At the B3LYP-D4/C-PCM level, the third transition state in the aqueous cleavage of the In-O bond of [In(OH)3-OSi(OH)3]⁻ (a cluster model of a silicate of In) by F⁻ (3 further explicit waters, etchant at 1 mol/L, a path on which the metal first binds the new group; at this point: In-O breaks) (remark: continuum solvation is poor at so high a charge) shows a In-O distance (bond to the leaving group) of 3.064 Å and a magnitude of the imaginary frequency of 44 cm-1.

At the HISS level, an interstitial O2 molecule in amorphous In-Ga-Zn oxide (In:Ga:Zn = 1:1:2) (at a site beside a void where it rests at charge 0 as a triplet O2 molecule, with O bonded to no metal, and O bonded to no metal, Fermi level at the conduction band minimum, against O2 gas) (remark: a learned potential made the glass; not checked against measurements, and a related check on crystals missed; without dispersion; one site in one model) shows a formation energy (charge 0) of 0.87 eV and a formation energy (charge -1) of -0.16 eV.

According to dielectric-dependent r2SCAN hybrid on r2SCAN geometries, the Frank partial of interstitial type in BP (F-43m) (Burgers vector 1/3⟨111⟩, line along ⟨110⟩, fault plane (111), core structure: 5/7 ring, with every atom fourfold, dipole array with cores 16 Å apart) (remark: the same calculation in r2SCAN missed its lab check; the cell has little or no gap, so it may not be converged; an electronic state is unsure) has a core energy above that of the lowest structure in r2SCAN (mean of the B and P cores) of 0.034 eV/Å.

According to GGA-PBEsol, lithium metatantalate (R3c, No. 161) (LiNbO$_{3}$-type, uniaxial tension along [2$\bar{1}$$\bar{1}$0], other stress components relaxed) has a true tensile stress (at 1% tensile strain) of 1.98 GPa, a true tensile stress (at 2.5% tensile strain) of 4.97 GPa, a true tensile stress (at 5% tensile strain) of 9.27 GPa, a true tensile stress (at 6.2% tensile strain) of 11.0 GPa, a true tensile stress (at 7.5% tensile strain) of 12.1 GPa and a true tensile stress (at 8.7% tensile strain) of 12.1 GPa.

At the r2SCAN+rVV10 level, a surface Ru atom (bonded to H, O and 9 Ru; 1.1 Å below the adsorbate-free surface's top heavy atom; one of 2 alike) beside reacted PH3 (split into PH2 (on Ru) and H (on Ru)) on Ru(0001) slab with an ordered (2×2) overlayer of O adatoms in threefold hcp positions (¼ monolayer) (coverage = 0.99/nm2) (remark: other products may be lower) shows a bond length Ru-H of 1.88 Å, a bond length Ru-O of 2.01 Å, a shortest bond length Ru-Ru of 2.55 Å and a longest bond length Ru-Ru of 2.85 Å.

According to r2SCAN+rVV10, a 4-atom Mo cluster on clean beta-phase Si$_{3}$N$_{4}$(0001) (unreacted with the surface) (remark: this method missed its lab check; an atom lies within the surface; the surface is metastable, as it has a lower form; the flat form isn't level) has an energy of the heaped or upright form less the flat-lying form of -0.23 eV.

According to detailed balance with unit sticking on rev-vdW-DF2, N2H4 adsorbed on Pt(111) (remark: this method missed its lab check on binding energies) has a log10 of the desorption rate constant in s⁻¹ (200 °C) of 0.9, a log10 of the desorption rate constant in s⁻¹ (300 °C) of 3.5 and a log10 of the desorption rate constant in s⁻¹ (400 °C) of 5.4.

At the B3LYP-D4/C-PCM level, the aqueous cleavage of the Si-Si bond of SiH(GeH3)(SiH3)-SiH3 (a cluster model of SiGe) by OH⁻ (3 further explicit waters, etchant at 1 mol/L, associative path) (remark: this method missed its lab check) shows a Gibbs energy rise at 25 °C (between the two points that set ωB97M-V's barrier) of 82.4 kJ/mol.

According to LC-ωPBE-D3(BJ)/SMD//B3LYP-D4, Ge–Sn bond oxidation by peracetic acid in water (GeF$_{3}$–SnH$_{3}$ cluster model of GeSn) (3 extra explicit H2O, [etchant] = 1 M, multistep oxidation pathway) (remark: this method missed its lab check) has a Gibbs energy of the reactant complex relative to the separated reactants (25 °C) of 30.0 kJ/mol, a Gibbs energy of the first intermediate relative to the separated reactants (with the bond whole, 25 °C) of 30.4 kJ/mol, a Gibbs energy of the second transition state relative to the separated reactants (Sn-O forms, Ge-Sn breaks and H transfer, 25 °C) of 77.6 kJ/mol, a Gibbs energy of the second intermediate relative to the separated reactants (with the bond broken and nothing in its place, 25 °C) of 41.9 kJ/mol, a Gibbs energy of the third transition state relative to the separated reactants (H transfer, 25 °C) of 70.2 kJ/mol and a Gibbs energy of the third intermediate relative to the separated reactants (with the bond broken and nothing in its place, 25 °C) of 35.0 kJ/mol.

At the LDA level, polar orthorhombic HfO$_{2}$ (space group 29) with cation-site Ca at 3.12% and compensating O vacancies on 1.56% of the O sublattice (biaxially strained (0%) (001) film, one Hf$_{31}$CaO$_{63}$ special quasi-random supercell, monodomain state, direction 1 the long axis and direction 3 the polar axis, with P measured from fluorite) (remark: not checked against measurements) shows a piezoelectric constant d33,f of a clamped film (along its normal) of -3.44 pm/V.

At the RPBE//rev-vdW-DF2 level, HCN* → CN* + H* on Co(0001) shows an activation barrier from the adsorbed reactant of 0.95 eV and an energy of the transition state relative to the gas-phase reactant of -0.06 eV.

According to RPBE//rev-vdW-DF2, the reaction Co(iPr-amd)* + H* → Co* + HiPr-amd* on Al/Co-terminated CoAl(110) (HiPr-amd: N,N'-diisopropylacetamidine, iPr-amd: N,N'-diisopropylacetamidinate) (remark: the program warned about an electronic state; may include the slab's own magnetism; the saddle is only one stage's, and another may be higher; DFT didn't follow the whole path) has an activation barrier from the separately adsorbed reactants of 1.22 eV.

According to r2SCAN+rVV10, planar-constrained hexagonal h-AlN with 25% of the cations replaced by Mg and 12.5% by Ta (-1% biaxial strain relative to the wurtzite phase's (0001) plane, one Al$_{30}$Mg$_{12}$Ta$_{6}$N$_{48}$ SQS cell) (remark: not checked against measurements) has a lattice constant a of 3.185 Å and a lattice constant c of 4.518 Å.

At the rev-vdW-DF2 level, the band of the antisymmetric N-H stretch of NH2 bonded to Hf and Si (one mode per cell) at the reacting site after the step N-H* + HfCl4 → N-HfCl3* + HCl on NH$_{2}$/H-terminated Si(100)-(2×1) (one of each per dimer, all NH$_{2}$ on the same side of the dimer row) (cell area 1.2 nm²) (remark: the product may have lower forms) shows a harmonic wavenumber of 3377 cm-1.

At the r2SCAN on HSE06 geometries level, the Va$_{\mathrm{Si}}$-O$_{\mathrm{N}}$ complex in sinoite (disilicon dinitride oxide) (spin-1/2 center with charge -2 and roughly C1 symmetry) shows a net spin on all the N atoms of 0.96 electrons, a net spin on all the O atoms of 0.01 electrons and a net spin on all the Si atoms of 0.03 electrons.

At the LDA level, polar orthorhombic ZrO$_{2}$ (space group 29) with cation-site Al at 6.25% and compensating O vacancies on 1.56% of the O sublattice (biaxially strained (0%) (111) film, one Zr$_{30}$Al$_{2}$O$_{63}$ special quasi-random supercell, monodomain state, direction 1 the long axis and direction 3 the polar axis, with P measured from fluorite) (remark: not checked against measurements) shows a piezoelectric constant e31 of -1.08 C/m², a piezoelectric constant e32 of -2.05 C/m², a piezoelectric constant e15 of -0.23 C/m² and a piezoelectric constant e24 of 1.03 C/m².